Sr on Hf's site in HfZrO4 (space group Pc) (net spin 1 μB at charge +1 and 0 μB at charge 0) was studied in DD-r²SCAN (remark: the same atoms are lower as another defect; such values missed their lab check), where its effective vibrational quantum ħΩ at charge +1 along the generalized coordinate Q between charge states +1 and 0 equals 33 meV, its energy released on relaxing charge state 0 from the equilibrium geometry of charge state +1 to its own equals 1.47 eV, its S (q = 0, from the q = +1 geometry) equals 38, its effective vibrational quantum ħΩ at charge 0 along the generalized coordinate Q between charge states +1 and 0 equals 34 meV and its free-to-bound emission linewidth at 0 K (electron capture in charge state +1) equals 0.60 eV.

An iron atom occupying a gallium lattice site neighboring a silicon atom occupying a gallium lattice site in wurtzite GaN (space group P63mc, no. 186) (charge 0, C1 symmetry, local vibrational mode: the 3rd highest of 8, mainly a stretch of N-Si) was studied in PBEsol at r²SCAN's lattice (remark: may lie within the host's longitudinal optical band), where its harmonic frequency equals 742 cm-1.

Within harmonic transition-state theory on RPBE//rev-vdW-DF2, SiH3Cl(ad) → SiH2Cl(ad) + H(ad) on Co/Si-terminated CoSi(100) precovered with CH2CHCH2 at 3.4 × 10¹⁴ cm⁻² (1.17 nm² of surface per periodic cell) (remark: the layer rearranges into a higher form than its reference, and a lower one may exist) is found to have a log10 of the reverse rate constant in s⁻¹ at 300 °C, per site at unit coverages of 8.0 and a log10(reaction probability per collision from the gas) at 300 °C, site blocking by the layer ignored of -10.0.

Within r2SCAN, the F-O pair (F off-centre on a vacant Ni site and O off-centre on a vacant Ni site) in NiAl (space group Pm-3m) (CsCl type structure, 108-site supercell) (remark: not checked against measurements; may include binding to the vacancies beside the guests; the two sharing one site, which wasn't tried, may be lower; the interaction reaches far, so further shells and periodic images may matter; only an order of magnitude, with no vibrational entropy) is found to have a log₁₀ K_pair at 100 °C (dilute-limit equilibrium ratio of pair concentration to the product of isolated-solute concentrations, all per host atom) of 15.7 and a log₁₀ K_pair at 400 °C (dilute-limit equilibrium ratio of pair concentration to the product of isolated-solute concentrations, all per host atom) of 8.7.

a free-standing (111) slab of polar orthorhombic (Pca21) ZrO2 with 6 cation layers (Ps along c, 1 × (OH⁻ on the + face, H⁺ on the − face) adsorbed per cell of area 46 Å²) was studied in r²SCAN+rVV10 (remark: not checked against measurements), where its d_avg(OH–cation) for 2-fold coordination at the negative polar surface equals 2.22 angstrom and its average Bader charge qB of OH bridging 2 cations on the negatively polarised face equals -0.72 e.

An ordered monolayer of the thiol C18H38S (R-SH → RS* + ½ H2, R = octadecyl) on (110) face of bare tantalum (4.35 × 10¹⁴ molecules/cm², 1 per cell) was studied in optB88-vdW on rev-vdW-DF2 geometries (remark: not checked against measurements; noisy by about 0.05 eV), where its surface work function prior to functionalisation equals 4.99 eV.

Within CCSD(T)//ωB97X-D3(BJ), the gas-phase dissociative ionization e⁻ + GeCl3(OEt) → GeCl2(OEt) + Cl⁺ + 2 e⁻ (remark: not checked against measurements) is found to have a 0 K thermochemical threshold energy of 16.86 eV.

Within PBE0-D3(BJ)/SMD//B3LYP-D4 with no outer waters, the aqueous conversion of [Co(C9H6NO)(H2O)4]⁺ (octahedral, quartet, ligand bound by 1 phenolic O and 1 ring N) to [Co(C9H6NO)(H2O)3]⁺ (trigonal bipyramidal, quartet, ligand bound by 1 phenolic O and 1 ring N) (balanced by liquid water; ligand, in any protonation state: 8-hydroxyquinolinate) (remark: not checked against measurements) is found to have a standard ΔG at 25 °C of 8.8 kJ/mol.

The band of the symmetric W-O stretch of O bonded to Mo and two W (mixed with the Mo-O stretch of O bonded to Mo and two W; one mode per cell) at the reacting site before the step MoO2Cl* → MoO2* + Cl* (earlier: MoO2Cl2 dissociates at its bond to Cl) on bare W(110) (1.1 nm² cell) was studied in rev-vdW-DF2 (remark: not checked against measurements; other bonds also changed, which the equation doesn't show), where its out-of-plane IR intensity per cell equals 1.3 km/mol.

Within HSE06 ΔSCF on r²SCAN+rVV10 geometries, an N atom (in a molecule with no bond to the surface; bonded to 2 H and C; accepting an H bond from O, donating an H bond to O) of intact adsorbed MeNH2 on amorphous SiO2 with 4.1 OH groups/nm² (adsorbate coverage of 0.69 per nm²) (remark: not checked against measurements; one small patch, and a learned potential made the glass; the surface is metastable, as it has a lower form) is found to have a core-level N 1s binding-energy shift (relative to N bonded to 2 H and C in gaseous MeNH2) of 0.36 eV.

A Zn atom (bonded to 4 O; 3.15 Å from the defect) at an O vacancy holding two H (charge +2; as one H on metal and a hydroxyl; the missing O was bonded to 3 In and 1 Zn; nearest metals In at 2.2 Å, In at 2.4 Å, Zn at 2.5 Å, In at 3.1 Å and In at 3.2 Å) in amorphous In-Ga-Zn oxide (In:Ga:Zn = 1:3:6) was studied in HSE06 on r²SCAN geometries (remark: such values missed their lab check; a learned potential made the glass), where its ⁶⁷Zn quadrupole coupling C_Q (eQV_zz/h) equals 18.3 MHz.

Within rev-vdW-DF2, an ordered monolayer of the phosphonic acid C11H23O3P (R-PO(OH)2 → RPO3H* + ½ H2, R = undec-10-enyl) on unmodified RuAl (110) surface (remark: not checked against measurements; r2SCAN+rVV10's magnetism here may be an artefact; a small difference, which magnifies errors) is found to have a ΔE_rxn per additional molecule for a coverage change from 3.19 to 3.99 nm⁻² (exothermic if negative) of -2.4 eV.

Within r2SCAN, a Ga atom (bonded to 4 O; 3.52 Å from the defect) at an O vacancy holding one H (charge -1; as H on metal; the missing O was bonded to 1 In and 2 Ga; nearest metals In at 1.5 Å, Ga at 2.1 Å, Ga at 2.1 Å, In at 3.2 Å and Ga at 3.4 Å) in a-InGaO (In:Ga = 2:1) (remark: such values missed their lab check; a learned potential made the glass; the structure isn't a minimum in HSE06; it may ionize in a larger cell; metals trap two of the electrons, and in HSE06 such forms are almost never as stable as charge +1; the sign means little, as η is near 1) is found to have a gallium-71 quadrupolar coupling C_Q of -21.4 MHz and a ηQ of 0.99.

A Ga atom (bonded to 5 O; 3.43 Å from the defect) at an O vacancy holding two H (charge 0; as two H on metals; the missing O was bonded to 1 In and 2 Ga; nearest metals Ga at 2.0 Å, Ga at 2.2 Å, In at 2.3 Å, Ga at 2.8 Å and Ga at 3.5 Å) in a-InGaO (In:Ga = 1:2) was studied in r2SCAN (remark: not checked against measurements; a learned potential made the glass; with the core hole its sign may differ), where its initial-state Ga 1s core-level binding energy shift relative to the Ga average in the defect-free film equals -0.27 eV and its Ga 1s binding energy shift without final-state effects, relative to the same atom in the absence of the defect equals -0.06 eV.

Within r2SCAN, a Zn atom (bonded to 3 O; 3.50 Å from the defect) at an O vacancy holding one H (charge -1; as H on metal; the missing O was bonded to 2 Ga and 1 Zn; nearest metals Ga at 1.4 Å, Zn at 1.9 Å, Ga at 2.3 Å, Ga at 3.0 Å and Zn at 3.4 Å) in amorphous InGaZnO4 (remark: such values missed their lab check; a learned potential made the glass; it may ionize in a larger cell; metals trap two of the electrons, and in HSE06 such forms are almost never as stable as charge +1) is found to have a ⁶⁷Zn quadrupole coupling C_Q (eQV_zz/h) of 51.8 MHz and a ηQ of 0.25.

InAlP2:Zn (P-4m2, [Zn] = 3.4×10²⁰ cm⁻³, 3.12% of Al sites) (periodically doped ordered alloy, neutral impurities, r2SCAN cell parameters from before doping, excluding SOC) was studied in LAK on r²SCAN geometries (remark: not checked against measurements), where its energy of the conduction-band valley at fractional position 0.21 along the Γ→Z line relative to the conduction-band minimum, undoped host equals 0.137 eV, its doped-minus-undoped energy of the conduction valley at 0.21 of the way from Γ to Z relative to the conduction band edge equals -0.006 eV, its R electron valley energy relative to the conduction band bottom in the undoped host equals 0.323 eV and its change on doping in the energy of the conduction valley at R relative to the band edge equals -0.013 eV.

Within r²SCAN with semicore states, a Zn atom (bonded to 4 O at 1.87 to 2.12 Å) in amorphous indium gallium zinc oxide with an atomic ratio of In:Ga:Zn = 1:4:1 (quenched, defect-free, sample ID 4) (remark: such values missed their lab check; a learned potential made the glass) is found to have a ⁶⁷Zn quadrupole coupling C_Q (eQV_zz/h) of 29.2 MHz.

Within rev-vdW-DF2, the reaction 11/3 AlH3(N(CH3)3)(g) + 1/2 [NiCl2]2(g) → NiAl3(s) + 2/3 AlCl3(g) + 11/3 N(CH3)3(g) + 11/2 H2(g) (remark: this method missed its lab check, putting depositions too far uphill) is found to have an electronic energy change of the reaction, ΔE of -4.49 eV, a Gibbs reaction energy at 200 °C, all gases at 1 bar each of -7.72 eV, a Gibbs reaction energy at 300 °C, all gases at 1 bar each of -8.34 eV and a Gibbs reaction energy at 400 °C, all gases at 1 bar each of -8.97 eV.

The reaction PH2C(CH3)3(g) → PHC(CH3)3* + H* (dissociative adsorption; PHC(CH3)3 goes to the Si rest atom and H to the Si adatom) at an adatom and the nearest rest atom (bare Si and bare Si) on clean adatom-covered Si(111)-(2×2) surface (cell cross-section 1.54 nm² parallel to the surface) was studied in r²SCAN+rVV10, where its transition-state interatomic distance of the P–Si bond made in the reaction equals 2.31 angstrom, its transition-state interatomic distance of the H–Si bond made in the reaction equals 1.91 angstrom, its transition-state interatomic distance of the P–H bond broken in the reaction equals 1.62 angstrom and its minimum possible magnitude of the imaginary frequency at the saddle point equals 330 cm-1.

An O atom (bonded to 3 Ga; 3.23 Å from the defect) at interstitial H (charge -1; as H on metal; nearest metals Ga at 1.6 Å, Ga at 1.9 Å, Ga at 2.9 Å, Ga at 3.0 Å and Ga at 3.4 Å) in amorphous-phase Ga2O3 was studied in LAK on r²SCAN geometries (remark: such values missed their lab check; a learned potential made the glass; usually not the lowest form at this charge; includes a lasting rearrangement of the glass), where its C_Q (e²qQ/h) of ¹⁷O equals 3.99 MHz.

Within HSE06 ΔSCF on r²SCAN+rVV10 geometries, a C atom (bonded to 3 F and C; C-F 1.33 to 1.36 Å, C-C 1.51 Å) of intact adsorbed hexafluoroacetylacetone (enol) on pristine monoclinic HfO2(001) (adsorbate coverage of 0.95 per nm²) (remark: not checked against measurements; the surface is metastable, as it has a lower form; at best metastable, as a reacted form is lower; a bond of the surface opens) is found to have a C 1s core-level shift with respect to the C atom of gaseous hexafluoroacetylacetone that is bonded to 3 F and C and lies 1.32, 1.34, 1.35 and 1.54 Å from its heavy neighbours of -0.82 eV.

Within LAK on r²SCAN geometries, an In atom (with a share of the trapped electrons; neighbours O at 2.05, 2.16, 2.27 and 2.29 Å; nearest metal Ga at 2.57 Å; 3.15 Å from the defect) at interstitial H (charge -1; as a hydroxyl; nearest metals Ga at 2.3 Å, Zn at 2.5 Å, Zn at 2.8 Å, Ga at 2.9 Å and In at 2.9 Å) in amorphous indium gallium zinc oxide with an atomic ratio of In:Ga:Zn = 2:3:1 (remark: such values missed their lab check, which had only other elements; a learned potential made the glass; it may ionize in a larger cell; metals trap two of the electrons, and in HSE06 such forms are almost never as stable as charge +1) is found to have a ¹¹⁵In quadrupolar coupling constant C_Q of -408 MHz and a ηQ of 0.34.

Within HSE06 on r²SCAN geometries, interstitially incorporated Mo in amorphous GeSe (in charge state +5, EF = (E_VBM + E_CBM)/2, averaged over the most favourable site per cell) (remark: not checked against measurements; a learned potential made the glass) is found to have an E_sol (ref. free Mo atom) of -2.65 eV.

Within rev-vdW-DF2//r²SCAN+rVV10, the reaction C2H5* + H* → C2H6(g) (recombinative desorption) at two top atoms that face each other across a trough (Ga-C2H5 and Sb-H) on otherwise unpassivated GaSb(110) surface (cell cross-section 1.58 nm² parallel to the surface) (remark: not checked against measurements) is found to have a ΔE_rxn (separated products) of -0.78 eV, an energy change of reaction up to the adsorbed products of -0.98 eV and a ΔE_des of the gaseous product of 0.20 eV.

Within ωB97M-V/SMD//B3LYP-D4, OH⁻-mediated Si–O bond scission in aqueous SiF3-OTi(OH)3 (a molecular model of titanium silicate) (3 extra explicit H2O, [etchant] = 1 M, associative pathway) (remark: this method missed its lab check; includes the metal's uptake of water; the metal may hold too few waters; forms with a further bridge, which can be much lower, were left out) is found to have an electronic energy of the reactant complex relative to the isolated reactants of -132.4 kJ/mol, a relative electronic energy of TS1 (Si–O formation and H transfer, separated reactants set to zero) of -106.7 kJ/mol, an electronic energy ΔE of the first intermediate (an adduct) with the separated reactants as zero of -166.2 kJ/mol, an electronic energy of TS2 (Si–O bond formation) relative to separated reactants of -132.3 kJ/mol, a ΔE_elec of INT2 (adduct) vs. separated reactants of -141.1 kJ/mol and an electronic energy of TS3 (H transfer) relative to the separated reactants of -138.1 kJ/mol.

Within HISS, a silicon vacancy near the interface between SiO2 and Si0.75Ge0.25(110) strained to the Si lattice (0.8 Å from interface 1 on the Si0.75Ge0.25 side, at a site with 1 O and 3 Si nearest neighbours) (remark: one site in one model; includes a wider rearrangement of the stack; a charge may be bound only by the small cell; the same calculation in HSE06 missed its lab check) is found to have an effective U for charge state 0 of 0.70 eV and an effective U for charge state -1 of 0.78 eV.

Within DD-PBE0 on HSE06 geometries, a niobium atom occupying a silicon lattice site in beta-Si3N4 (charge 0, spin 1/2, about Cs symmetry, nucleus: Si with 4 N at 1.71 to 1.76 Å, 3.0 Å from the atom with the most spin, mean of 2 alike) (remark: the isotropic part lacks core polarization) is found to have a Fermi-contact hyperfine coupling a for silicon-29 of -16.4 MHz and a b(²⁹Si) (A∥ = a + 2b) of 0.50 MHz.

A Cl atom (bonded to Hf, and to Pd of the surface; one of 3 alike) of intact adsorbed HfCl4 on clean (111) surface of palladium (adsorbate coverage of 0.95 per nm²) was studied in r²SCAN on r²SCAN+rVV10 geometries, where its Bader atomic charge q(Cl) in the electronic ground state equals -0.53 e, its Bader charge of Cl with the core hole (hole charge included) equals -0.01 e and its ΔN_Bader of the adsorbate (core-hole state minus ground state, overestimates charge transfer) equals 0.57.

Within r2SCAN, an oxygen atom occupying a nitrogen lattice site neighboring a zirconium atom occupying an aluminum lattice site in wurtzite AlN (ground-state configuration in each charge state) (remark: the spin is unsure; not checked against measurements) is found to have an E(0/−) - E_VBM of 4.18 eV, a shift per unit pressure of the (0/-1) defect level measured from the valence band edge, ET − EV of 27 meV/GPa and a d(EC − ET)/dp, 0/-1 level of 15 meV/GPa.

Within HISS, a copper atom occupying a zinc lattice site in zinc-blende ZnSe (total magnetic moment 1 μB for q = 0 and 0 μB for q = -1) (remark: such barriers missed their lab check, and real ones can be far lower) is found to have a Marcus barrier for valence-band hole capture by the -1 charge state of 0.27 eV.

Within rev-vdW-DF2, the reaction Cu(CH3)* + H* → Cu* + CH4* on Al/Cu-terminated θ-CuAl2(101) (remark: this method missed its lab check) is found to have an E_act vs. separately adsorbed reactants of 1.16 eV.

Within ωB97X-D3(BJ), the gas-phase protonolysis TS for TaH2(CH3)Cl2 + H2 → TaH3Cl2 + CH4 (singlet pathway) is found to have a length of the forming H–C bond of 1.49 angstrom and a MBO of the forming H–C bond of 0.29.